Computed values

r2SCAN meta-GGA gives B$_5$P$_3$BiSb (space group R3m, No. 160) an atomic volume of 14.6 Å³/atom.
GGA-PBEsol gives Ca$_2$TeF$_2$ (space group I4/mmm, No. 139) a formation energy from the elements of -3.01 eV/atom.
DFT-LDA gives AgTcF$_6$ (space group R$\bar{3}$, No. 148) (remark: doubtful: it includes the strain energy of another functional's geometry) a formation energy from the elements of -1.93 eV/atom.
AM05 gives WTiSi2 (space group P4mm) (on the lattice of WMoSi2) a density of states N(E) averaged over approximately E$_F$ ± 0.2 eV of 0.491 states/eV per atom and a Fermi velocity averaged over the Fermi surface of 4.867 10⁵ m/s.